Computed values

vicinal Ru(10-15) surface covered by a layer of atomic N, 4.9 N/nm²
functional: RPBE on rescaled rev-vdW-DF2 geometries
remark: the same calculation in rev-vdW-DF2 missed its lab check on pure metals
average N adsorption energy referenced to gaseous NH3 less 3/2 H2, negative if exothermic: 0.25 eV